Calculated properties

HSE06 (partly with r2SCAN force constants) + T-matrix and Boltzmann transport predicts that Ta<sub>Ga</sub> in zinc-blende GaAs (charge q = 0, 2S = 2, n<sub>def</sub> = 1×10²⁰ cm⁻³) (remark: the same calculation in r2SCAN missed its lab check; leaves out scattering by the defect's spin or reorientation; from a small supercell, whose images affect the defect strongly) has a mean phonon-defect scattering rate from the mass change alone (0.5 THz) of 0.029 ns⁻¹, a mean phonon-defect scattering rate from the mass change alone (1 THz) of 0.74 ns⁻¹, a mean phonon-defect scattering rate from the mass change alone (1.5 THz) of 12 ns⁻¹, a mean phonon-defect scattering rate from the mass change alone (2 THz) of 65 ns⁻¹, a mean phonon-defect scattering rate from the mass change alone (3 THz) of 23 ns⁻¹ and a mean phonon-defect scattering rate from the mass change alone (4 THz) of 6.7 ns⁻¹.
r2SCAN + T-matrix and Boltzmann transport predicts that C<sub>Ga</sub> in cubic GaP ([defect] = 1×10²⁰ cm⁻³, q = +1, ignoring scattering from mobile carriers) (remark: this method missed its lab check on dopants that give free carriers) has a mean phonon-defect scattering rate from the mass change alone (0.5 THz) of 0.0061 ns⁻¹, a mean phonon-defect scattering rate from the mass change alone (1 THz) of 0.10 ns⁻¹, a mean phonon-defect scattering rate from the mass change alone (1.5 THz) of 0.54 ns⁻¹, a mean phonon-defect scattering rate from the mass change alone (2 THz) of 1.9 ns⁻¹ and a mean phonon-defect scattering rate from the mass change alone (3 THz) of 15 ns⁻¹.
PBEsol (partly with r2SCAN force constants) + T-matrix and Boltzmann transport predicts that H on As's site in cubic BAs in F-43m (neutral, H relaxed off the site, 1e20 defects/cm³) (remark: the same calculation in r2SCAN missed its lab check; from a small supercell, whose images affect the defect strongly) has a mean phonon-defect scattering rate from the mass change alone (1.5 THz) of 0.22 ns⁻¹, a mean phonon-defect scattering rate from the mass change alone (2 THz) of 0.65 ns⁻¹, a mean phonon-defect scattering rate from the mass change alone (3 THz) of 3.0 ns⁻¹, a mean phonon-defect scattering rate from the mass change alone (4 THz) of 10 ns⁻¹, a mean phonon-defect scattering rate from the mass change alone (6 THz) of 51 ns⁻¹ and a mean phonon-defect scattering rate from the mass change alone (8 THz) of 55 ns⁻¹.
PBEsol (partly with r2SCAN force constants) + T-matrix and Boltzmann transport predicts that Br on N's site in wurtzite GaN in P63mc (charge +2, no free-carrier scattering, 1e20 defects/cm³) (remark: the same calculation in r2SCAN missed its lab check on dopants that give free carriers) has a mean phonon-defect scattering rate from the mass change alone (1 THz) of 0.045 ns⁻¹, a mean phonon-defect scattering rate from the mass change alone (1.5 THz) of 0.24 ns⁻¹, a mean phonon-defect scattering rate from the mass change alone (2 THz) of 0.87 ns⁻¹, a mean phonon-defect scattering rate from the mass change alone (3 THz) of 6.7 ns⁻¹, a mean phonon-defect scattering rate from the mass change alone (4 THz) of 32 ns⁻¹ and a mean phonon-defect scattering rate from the mass change alone (6 THz) of 12 ns⁻¹.
PBEsol (partly with r2SCAN force constants) + T-matrix and Boltzmann transport predicts that a vanadium-for-Si substitution in zinc-blende SiC ([defect] = 1×10²⁰ cm⁻³, q = +1, ignoring scattering from mobile carriers) (remark: the same calculation in r2SCAN missed its lab check on dopants that give free carriers; from a small supercell, whose images affect the defect strongly) has a mean phonon-defect scattering rate from the mass change alone (2 THz) of 0.054 ns⁻¹, a mean phonon-defect scattering rate from the mass change alone (3 THz) of 0.33 ns⁻¹, a mean phonon-defect scattering rate from the mass change alone (4 THz) of 1.3 ns⁻¹, a mean phonon-defect scattering rate from the mass change alone (6 THz) of 17 ns⁻¹, a mean phonon-defect scattering rate from the mass change alone (8 THz) of 67 ns⁻¹ and a mean phonon-defect scattering rate from the mass change alone (12 THz) of 32 ns⁻¹.
PBEsol (partly with r2SCAN force constants) + T-matrix and Boltzmann transport predicts that Er at a substitutional site in diamond (carbon) (N_defect = 1e20 cm^-3, charge state -1, free-carrier scattering omitted) (remark: the same calculation in r2SCAN missed its lab check on dopants that give free carriers; from a small supercell, whose images affect the defect strongly) has a mean phonon-defect scattering rate from the mass change alone (4 THz) of 21 ns⁻¹, a mean phonon-defect scattering rate from the mass change alone (6 THz) of 1100 ns⁻¹, a mean phonon-defect scattering rate from the mass change alone (8 THz) of 270 ns⁻¹, a mean phonon-defect scattering rate from the mass change alone (12 THz) of 75 ns⁻¹, a mean phonon-defect scattering rate from the mass change alone (16 THz) of 55 ns⁻¹ and a mean phonon-defect scattering rate from the mass change alone (24 THz) of 80 ns⁻¹.
PBEsol (partly with r2SCAN force constants) + T-matrix and Boltzmann transport predicts that B on Be's site in wurtzite BeO in P63mc (charge +1, no free-carrier scattering, 1e20 defects/cm³) (remark: the same calculation in r2SCAN missed its lab check on dopants that give free carriers) has a mean phonon-defect scattering rate from the mass change alone (3 THz) of 0.0021 ns⁻¹, a mean phonon-defect scattering rate from the mass change alone (4 THz) of 0.0068 ns⁻¹, a mean phonon-defect scattering rate from the mass change alone (6 THz) of 0.038 ns⁻¹, a mean phonon-defect scattering rate from the mass change alone (8 THz) of 0.15 ns⁻¹, a mean phonon-defect scattering rate from the mass change alone (12 THz) of 1.0 ns⁻¹ and a mean phonon-defect scattering rate from the mass change alone (16 THz) of 0.97 ns⁻¹.
HSE06 (partly with r2SCAN force constants) + T-matrix and Boltzmann transport predicts that Ga<sub>Zn</sub> in wurtzite ZnO ([defect] = 1×10²⁰ cm⁻³, q = +1, ignoring scattering from mobile carriers) (remark: the same calculation in r2SCAN missed its lab check on dopants that give free carriers) has a mean phonon-defect scattering rate from the mass change alone (1.5 THz) of 0.0040 ns⁻¹, a mean phonon-defect scattering rate from the mass change alone (2 THz) of 0.015 ns⁻¹, a mean phonon-defect scattering rate from the mass change alone (3 THz) of 0.22 ns⁻¹ and a mean phonon-defect scattering rate from the mass change alone (4 THz) of 0.35 ns⁻¹.
PBEsol (partly with r2SCAN force constants) + T-matrix and Boltzmann transport gives Ga<sub>In</sub> in ZB InAs (charge state 0, 1×10²⁰ defects per cm³) (remark: the same calculation in r2SCAN missed its lab check; the host's gap nearly or wholly closes in this functional) a mean phonon-defect scattering rate from the mass change alone (0.5 THz) of 0.012 ns⁻¹, a mean phonon-defect scattering rate from the mass change alone (1 THz) of 0.33 ns⁻¹, a mean phonon-defect scattering rate from the mass change alone (1.5 THz) of 6.9 ns⁻¹ and a mean phonon-defect scattering rate from the mass change alone (2 THz) of 13 ns⁻¹.
r2SCAN + T-matrix and Boltzmann transport gives Ca<sub>Al</sub> in sapphire (Al<sub>2</sub>O<sub>3</sub>) ([defect] = 1×10²⁰ cm⁻³, q = -1, ignoring scattering from mobile carriers) (remark: this method missed its lab check on dopants that give free carriers) a mean phonon-defect scattering rate from the mass change alone (2 THz) of 0.017 ns⁻¹, a mean phonon-defect scattering rate from the mass change alone (3 THz) of 0.10 ns⁻¹, a mean phonon-defect scattering rate from the mass change alone (4 THz) of 0.39 ns⁻¹, a mean phonon-defect scattering rate from the mass change alone (6 THz) of 4.2 ns⁻¹, a mean phonon-defect scattering rate from the mass change alone (8 THz) of 22 ns⁻¹ and a mean phonon-defect scattering rate from the mass change alone (12 THz) of 17 ns⁻¹.
r2SCAN + T-matrix and Boltzmann transport predicts that Mo<sub>B</sub> in zinc-blende BP in F-43m (q = +1, S = 2/2, without phonon–carrier scattering, n<sub>def</sub> = 1×10²⁰ cm⁻³) (remark: this method missed its lab check on dopants that give free carriers; leaves out scattering by the defect's spin or reorientation) has a mean phonon-defect scattering rate from the mass change alone (1.5 THz) of 0.30 ns⁻¹, a mean phonon-defect scattering rate from the mass change alone (2 THz) of 1.1 ns⁻¹, a mean phonon-defect scattering rate from the mass change alone (3 THz) of 9.5 ns⁻¹, a mean phonon-defect scattering rate from the mass change alone (4 THz) of 84 ns⁻¹, a mean phonon-defect scattering rate from the mass change alone (6 THz) of 180 ns⁻¹ and a mean phonon-defect scattering rate from the mass change alone (8 THz) of 80 ns⁻¹.
r2SCAN + T-matrix and Boltzmann transport gives a boron dopant on a zinc site in ZnInGaO4 in R3m (ordered structure, +1 charge state, defect concentration 1×10²⁰ cm⁻³, electron-phonon scattering neglected) (remark: this method missed its lab check on dopants that give free carriers; the real, disordered material conducts heat much less well) a mean phonon-defect scattering rate from the mass change alone (0.5 THz) of 0.0035 ns⁻¹, a mean phonon-defect scattering rate from the mass change alone (1 THz) of 0.056 ns⁻¹, a mean phonon-defect scattering rate from the mass change alone (1.5 THz) of 0.28 ns⁻¹, a mean phonon-defect scattering rate from the mass change alone (2 THz) of 0.97 ns⁻¹, a mean phonon-defect scattering rate from the mass change alone (3 THz) of 10 ns⁻¹ and a mean phonon-defect scattering rate from the mass change alone (4 THz) of 25 ns⁻¹.
r2SCAN + T-matrix and Boltzmann transport gives Ge<sub>Al</sub> in wurtzite AlN in P6<sub>3</sub>mc ([defect] = 1×10²⁰ cm⁻³, q = +1, ignoring scattering from mobile carriers) (remark: this method missed its lab check on dopants that give free carriers) a mean phonon-defect scattering rate from the mass change alone (2 THz) of 0.38 ns⁻¹, a mean phonon-defect scattering rate from the mass change alone (3 THz) of 2.5 ns⁻¹, a mean phonon-defect scattering rate from the mass change alone (4 THz) of 13 ns⁻¹, a mean phonon-defect scattering rate from the mass change alone (6 THz) of 160 ns⁻¹, a mean phonon-defect scattering rate from the mass change alone (8 THz) of 60 ns⁻¹ and a mean phonon-defect scattering rate from the mass change alone (12 THz) of 55 ns⁻¹.
r2SCAN + T-matrix and Boltzmann transport gives O<sub>Si</sub> in diamond cubic Si in Fd-3m (1×10²⁰ cm⁻³ neutral defects, oxygen relaxed off-site into a vacancy–interstitial-like configuration) (remark: this method missed its lab check) a mean phonon-defect scattering rate from the mass change alone (1 THz) of 0.0048 ns⁻¹, a mean phonon-defect scattering rate from the mass change alone (1.5 THz) of 0.025 ns⁻¹, a mean phonon-defect scattering rate from the mass change alone (2 THz) of 0.084 ns⁻¹, a mean phonon-defect scattering rate from the mass change alone (3 THz) of 0.58 ns⁻¹, a mean phonon-defect scattering rate from the mass change alone (4 THz) of 3.6 ns⁻¹ and a mean phonon-defect scattering rate from the mass change alone (6 THz) of 12 ns⁻¹.
r2SCAN + T-matrix and Boltzmann transport predicts that Mg<sub>Ga</sub> in beta-Ga<sub>2</sub>O<sub>3</sub> (octahedral Ga site, -1 charge state, free-carrier scattering neglected, defect concentration 1×10²⁰ cm⁻³) (remark: this method missed its lab check on dopants that give free carriers; the longest shear waves are probably too slow) has a mean phonon-defect scattering rate from the mass change alone (1 THz) of 0.032 ns⁻¹.
r2SCAN + T-matrix and Boltzmann transport gives Sn<sub>Ge</sub> in diamond-cubic Ge (charge state 0, 1×10²⁰ defects per cm³) (remark: this method missed its lab check) a mean phonon-defect scattering rate from the mass change alone (0.5 THz) of 0.0045 ns⁻¹, a mean phonon-defect scattering rate from the mass change alone (1 THz) of 0.090 ns⁻¹, a mean phonon-defect scattering rate from the mass change alone (1.5 THz) of 0.79 ns⁻¹, a mean phonon-defect scattering rate from the mass change alone (2 THz) of 8.2 ns⁻¹, a mean phonon-defect scattering rate from the mass change alone (3 THz) of 8.0 ns⁻¹ and a mean phonon-defect scattering rate from the mass change alone (4 THz) of 2.8 ns⁻¹.
HSE06 (partly with r2SCAN force constants) + T-matrix and Boltzmann transport gives Nb<sub>Mg</sub> in MgO in Fm-3m (charge q = 0, 2S = 3, n<sub>def</sub> = 1×10²⁰ cm⁻³) (remark: the same calculation in r2SCAN missed its lab check; leaves out scattering by the defect's spin or reorientation) a mean phonon-defect scattering rate from the mass change alone (2 THz) of 1.0 ns⁻¹, a mean phonon-defect scattering rate from the mass change alone (3 THz) of 9.8 ns⁻¹, a mean phonon-defect scattering rate from the mass change alone (4 THz) of 100 ns⁻¹, a mean phonon-defect scattering rate from the mass change alone (6 THz) of 100 ns⁻¹, a mean phonon-defect scattering rate from the mass change alone (8 THz) of 31 ns⁻¹ and a mean phonon-defect scattering rate from the mass change alone (12 THz) of 20 ns⁻¹.
r2SCAN + T-matrix and Boltzmann transport gives O<sub>N</sub> in beta-Si<sub>3</sub>N<sub>4</sub> (+1 charged defects on the threefold-axis N site (2c), 1×10^20 per cm³, phonon scattering by free carriers not included) (remark: this method missed its lab check on dopants that give free carriers; this method makes the pure crystal's conductivity far too high) a mean phonon-defect scattering rate from the mass change alone (2 THz) of 0.00064 ns⁻¹, a mean phonon-defect scattering rate from the mass change alone (3 THz) of 0.0044 ns⁻¹, a mean phonon-defect scattering rate from the mass change alone (4 THz) of 0.0091 ns⁻¹, a mean phonon-defect scattering rate from the mass change alone (6 THz) of 0.072 ns⁻¹, a mean phonon-defect scattering rate from the mass change alone (8 THz) of 0.42 ns⁻¹ and a mean phonon-defect scattering rate from the mass change alone (12 THz) of 4.3 ns⁻¹.
HSE06 (partly with r2SCAN force constants) + T-matrix and Boltzmann transport predicts that Sb<sub>Al</sub> in zinc-blende AlP in F-43m ([defect] = 1×10²⁰ cm⁻³, q = +2, ignoring scattering from mobile carriers) (remark: the same calculation in r2SCAN missed its lab check on dopants that give free carriers) has a mean phonon-defect scattering rate from the mass change alone (1 THz) of 0.52 ns⁻¹, a mean phonon-defect scattering rate from the mass change alone (1.5 THz) of 4.2 ns⁻¹, a mean phonon-defect scattering rate from the mass change alone (2 THz) of 30 ns⁻¹, a mean phonon-defect scattering rate from the mass change alone (3 THz) of 200 ns⁻¹, a mean phonon-defect scattering rate from the mass change alone (4 THz) of 70 ns⁻¹ and a mean phonon-defect scattering rate from the mass change alone (6 THz) of 56 ns⁻¹.
HSE06 (partly with r2SCAN force constants) + T-matrix and Boltzmann transport gives Nb<sub>Hf</sub> in monoclinic HfO<sub>2</sub> in P2<sub>1</sub>/c ([defect] = 1×10²⁰ cm⁻³, q = +1, ignoring scattering from mobile carriers) (remark: the same calculation in r2SCAN missed its lab check on dopants that give free carriers; the host's anharmonic force constants fit less well than usual) a mean phonon-defect scattering rate from the mass change alone (1.5 THz) of 0.26 ns⁻¹, a mean phonon-defect scattering rate from the mass change alone (2 THz) of 0.85 ns⁻¹, a mean phonon-defect scattering rate from the mass change alone (3 THz) of 6.1 ns⁻¹, a mean phonon-defect scattering rate from the mass change alone (4 THz) of 24 ns⁻¹, a mean phonon-defect scattering rate from the mass change alone (6 THz) of 37 ns⁻¹ and a mean phonon-defect scattering rate from the mass change alone (8 THz) of 49 ns⁻¹.
HSE06 (partly with r2SCAN force constants) + T-matrix and Boltzmann transport predicts that Mn on In's site in zinc-blende InP in F-43m (charge -1, 5 unpaired electrons, no free-carrier scattering, 1e20 defects/cm³) (remark: the same calculation in r2SCAN missed its lab check on dopants that give free carriers; leaves out scattering by the defect's spin or reorientation; the change in the bonds probably reaches beyond the atoms calculated) has a mean phonon-defect scattering rate from the mass change alone (0.5 THz) of 0.012 ns⁻¹, a mean phonon-defect scattering rate from the mass change alone (1 THz) of 0.23 ns⁻¹, a mean phonon-defect scattering rate from the mass change alone (1.5 THz) of 1.7 ns⁻¹, a mean phonon-defect scattering rate from the mass change alone (2 THz) of 9.5 ns⁻¹ and a mean phonon-defect scattering rate from the mass change alone (3 THz) of 57 ns⁻¹.
r2SCAN + T-matrix and Boltzmann transport gives Ge<sub>In</sub> in hexagonal InN ([defect] = 1×10²⁰ cm⁻³, q = +1, ignoring scattering from mobile carriers) (remark: this method missed its lab check on dopants that give free carriers) a mean phonon-defect scattering rate from the mass change alone (0.5 THz) of 0.0027 ns⁻¹, a mean phonon-defect scattering rate from the mass change alone (1 THz) of 0.043 ns⁻¹, a mean phonon-defect scattering rate from the mass change alone (1.5 THz) of 0.22 ns⁻¹, a mean phonon-defect scattering rate from the mass change alone (2 THz) of 0.75 ns⁻¹, a mean phonon-defect scattering rate from the mass change alone (3 THz) of 8.3 ns⁻¹ and a mean phonon-defect scattering rate from the mass change alone (4 THz) of 19 ns⁻¹.
r2SCAN + T-matrix and Boltzmann transport predicts that Na<sub>B</sub> in c-BN (q = +1, S = 3/2, without phonon–carrier scattering, n<sub>def</sub> = 1×10²⁰ cm⁻³) (remark: this method missed its lab check on dopants that give free carriers; leaves out scattering by the defect's spin or reorientation) has a mean phonon-defect scattering rate from the mass change alone (3 THz) of 0.022 ns⁻¹, a mean phonon-defect scattering rate from the mass change alone (4 THz) of 0.074 ns⁻¹, a mean phonon-defect scattering rate from the mass change alone (6 THz) of 0.45 ns⁻¹, a mean phonon-defect scattering rate from the mass change alone (8 THz) of 1.9 ns⁻¹, a mean phonon-defect scattering rate from the mass change alone (12 THz) of 23 ns⁻¹ and a mean phonon-defect scattering rate from the mass change alone (16 THz) of 63 ns⁻¹.
HSE06 (partly with r2SCAN force constants) + T-matrix and Boltzmann transport predicts that P<sub>Ge</sub> in zinc-blende GeSi (ordered structure, +1 charge state, defect concentration 1×10²⁰ cm⁻³, electron-phonon scattering neglected) (remark: the same calculation in r2SCAN missed its lab check on dopants that give free carriers; the real, disordered material conducts heat much less well) has a mean phonon-defect scattering rate from the mass change alone (0.5 THz) of 0.0031 ns⁻¹, a mean phonon-defect scattering rate from the mass change alone (1 THz) of 0.050 ns⁻¹, a mean phonon-defect scattering rate from the mass change alone (1.5 THz) of 0.26 ns⁻¹, a mean phonon-defect scattering rate from the mass change alone (2 THz) of 0.94 ns⁻¹, a mean phonon-defect scattering rate from the mass change alone (3 THz) of 9.4 ns⁻¹ and a mean phonon-defect scattering rate from the mass change alone (4 THz) of 37 ns⁻¹.